According to r²SCAN, monoclinic Pu(SeO3)2 (plutonium(IV) selenite) (P21/c, no. 14) has a bulk modulus of 46 GPa. According to r²SCAN+rVV10, hexagonal CaBi (P63/mmc, no. 194) has a bulk modulus of 38 GPa.